| Crystal | System | Theory | Remark | Result |
|---|---|---|---|---|
| amorphous InZnO_x (In/Zn = 2/1) | O atom (bonded to 2 In and 1 Zn; to 2 In and 2 Zn without the defect; 3.01 Å from the defect) at an O vacancy (charge 0; the missing O was bonded to 3 In; nearest metals In at 1.3 Å, In at 1.7 Å, In at 3.4 Å, Zn at 3.5 Å and In at 3.5 Å) | DFT (r2SCAN) | such values missed their lab check; a learned potential made the glass; the structure isn't a minimum in HSE06; it may ionize in a larger cell; includes a lasting rearrangement of the glass | quadrupole coupling C_Q of ¹⁷O 3.55 MHz; field-gradient asymmetry η 0.11 |
| amorphous InZnO_x (In/Zn = 1/3) | O atom (bonded to 4 Zn at 1.92 to 2.04 Å), quenched, defect-free, sample ID 6 | r2SCAN with semicore states | such values missed their lab check; a learned potential made the glass | quadrupole coupling C_Q of ¹⁷O -1.48 MHz |
| non-crystalline In–Ga–Zn oxide with [In]:[Ga]:[Zn] = 1:4:1 | O atom (bonded to 1 In, 2 Ga and 1 Zn at 1.91 to 2.16 Å), quenched, defect-free, sample ID 6 | r2SCAN with semicore states | such values missed their lab check; a learned potential made the glass | quadrupole coupling C_Q of ¹⁷O -1.56 MHz |
| amorphous GaZnO_x (Ga/Zn = 5/1) | O atom (bonded to 3 Ga; 3.19 Å from the defect) at interstitial H (charge +1; as a hydroxyl; nearest metals Ga at 2.3 Å, Ga at 2.4 Å, Ga at 2.6 Å, Zn at 2.6 Å and Ga at 3.1 Å) | LAK on r2SCAN geometries | such values missed their lab check; a learned potential made the glass | quadrupole coupling C_Q of ¹⁷O 6.26 MHz |
| non-crystalline In–Ga–Zn oxide with [In]:[Ga]:[Zn] = 2:3:1 | O atom (bonded to 2 In and 1 Ga; 2.51 Å from the defect) at an O vacancy (charge +2; the missing O was bonded to 3 In and 1 Ga; nearest metals In at 2.4 Å, In at 2.4 Å, In at 2.5 Å, Ga at 2.6 Å and Ga at 2.6 Å) | HSE06 on r2SCAN geometries | such values missed their lab check; a learned potential made the glass; includes a lasting rearrangement of the glass | quadrupole coupling C_Q of ¹⁷O 5.22 MHz |
| amorphous InZnO_x (In/Zn = 1/2) | O atom (bonded to 1 In and 3 Zn; 3.50 Å from the defect) at an O vacancy holding two H (charge +2; as one H on metal and a hydroxyl; the missing O was bonded to 1 In and 3 Zn; nearest metals Zn at 1.9 Å, Zn at 2.0 Å, In at 2.2 Å, Zn at 2.2 Å and Zn at 2.8 Å) | LAK on r2SCAN geometries | such values missed their lab check; a learned potential made the glass | quadrupole coupling C_Q of ¹⁷O 1.59 MHz |
| amorphous GaZnO_x (Ga/Zn = 1/5) | O atom (bonded to 1 Ga and 3 Zn; 3.64 Å from the defect) at an O vacancy holding two H (charge +2; as one H on metal and a hydroxyl; the missing O was bonded to 2 Ga and 1 Zn; nearest metals Ga at 1.7 Å, Zn at 2.0 Å, Ga at 2.9 Å, Zn at 3.0 Å and Ga at 3.3 Å) | LAK on r2SCAN geometries | such values missed their lab check; a learned potential made the glass | quadrupole coupling C_Q of ¹⁷O -2.77 MHz |
| non-crystalline In–Ga–Zn oxide with [In]:[Ga]:[Zn] = 10:1:1 | O atom (bonded to 2 In and 1 Zn; to 3 In and 1 Zn without the defect; 3.34 Å from the defect) at an O vacancy (charge +2; the missing O was bonded to 2 In and 1 Zn; nearest metals In at 2.4 Å, Zn at 2.5 Å, In at 2.6 Å, In at 3.3 Å and In at 3.6 Å) | LAK on r2SCAN geometries | such values missed their lab check; a learned potential made the glass; the structure isn't a minimum in HSE06; includes a lasting rearrangement of the glass | quadrupole coupling C_Q of ¹⁷O 3.46 MHz |
| amorphous InZnO_x (In/Zn = 5/1) | O atom (bonded to 3 In; 4.00 Å from the defect) at an O vacancy holding two H (charge +2; as one H on metal and a hydroxyl; the missing O was bonded to 3 In; nearest metals In at 2.0 Å, In at 2.3 Å, In at 2.7 Å, Zn at 2.8 Å and In at 3.5 Å) | DFT (r2SCAN) | such values missed their lab check; a learned potential made the glass | quadrupole coupling C_Q of ¹⁷O 5.37 MHz; field-gradient asymmetry η 0.32 |
| non-crystalline In–Ga–Zn oxide with [In]:[Ga]:[Zn] = 3:1:1 | O atom (bonded to 3 In and 1 Ga at 2.00 to 2.32 Å), quenched, defect-free, sample ID 6 | LAK on r2SCAN geometries | such values missed their lab check; a learned potential made the glass | quadrupole coupling C_Q of ¹⁷O 2.24 MHz |
| non-crystalline In–Ga–Zn oxide with [In]:[Ga]:[Zn] = 2:1:3 | O atom (bonded to 1 In, 1 Ga and 1 Zn; 3.70 Å from the defect) at interstitial H (charge -1; as a hydroxyl; nearest metals Zn at 2.5 Å, Zn at 2.6 Å, In at 2.8 Å, Ga at 3.0 Å and In at 3.2 Å) | DFT (r2SCAN) | such values missed their lab check; a learned potential made the glass; it may ionize in a larger cell; metals trap two of the electrons, and in HSE06 such forms are almost never as stable as charge +1; includes a lasting rearrangement of the glass | quadrupole coupling C_Q of ¹⁷O 4.87 MHz; field-gradient asymmetry η 0.16 |
| amorphous Ga-Zn oxide (Ga:Zn = 1:1) | O atom (bonded to 1 Ga and 3 Zn; 2.95 Å from the defect) at interstitial H (charge +1; as a hydroxyl; nearest metals Ga at 2.4 Å, Zn at 2.5 Å, Ga at 2.6 Å, Zn at 3.1 Å and Zn at 3.1 Å) | DFT (r2SCAN) | such values missed their lab check; a learned potential made the glass; includes a lasting rearrangement of the glass | quadrupole coupling C_Q of ¹⁷O 1.90 MHz; field-gradient asymmetry η 0.65 |
| amorphous In-Ga-Zn oxide (In:Ga:Zn = 5:1:6) | O atom (neighbours Ga at 1.89 Å (which has 4 O), In at 2.16 Å (4 O), In at 2.30 Å (5 O), In at 2.39 Å (5 O); 2.77 Å from the defect) at interstitial H (charge -1; as H on metal; nearest metals Zn at 1.6 Å, In at 2.0 Å, In at 3.3 Å, In at 3.3 Å and Zn at 3.4 Å) | LAK on r2SCAN geometries | such values missed their lab check; a learned potential made the glass; usually not the lowest form at this charge | quadrupole coupling C_Q of ¹⁷O -3.54 MHz; field-gradient asymmetry η 0.77 |
| amorphous InGaO_x (In/Ga = 1/2) | O atom (bonded to 3 Ga; 2.82 Å from the defect) at an O vacancy holding one H (charge -1; as H on metal; the missing O was bonded to 3 Ga; nearest metals Ga at 2.0 Å, Ga at 2.0 Å, Ga at 2.6 Å, In at 3.2 Å and Ga at 3.3 Å) | LAK on r2SCAN geometries | such values missed their lab check; a learned potential made the glass; metals trap two of the electrons, and in HSE06 such forms are almost never as stable as charge +1 | quadrupole coupling C_Q of ¹⁷O 3.97 MHz |
| amorphous In-Ga oxide (In:Ga = 2:1) | O atom (bonded to 4 In; 3.51 Å from the defect) at an O vacancy (charge 0; the missing O was bonded to 2 In and 1 Ga; nearest metals In at 1.6 Å, Ga at 1.7 Å, In at 2.6 Å, In at 3.3 Å and In at 3.6 Å) | HSE06 on r2SCAN geometries | such values missed their lab check; a learned potential made the glass | quadrupole coupling C_Q of ¹⁷O -1.95 MHz |
| non-crystalline InGaZnO4 formed by cooling at 3 kelvin per picosecond | O atom (bonded to 1 In and 3 Zn at 1.91 to 2.17 Å), quenched, defect-free, sample ID 6 | r2SCAN with semicore states | such values missed their lab check; a learned potential made the glass | quadrupole coupling C_Q of ¹⁷O 1.63 MHz |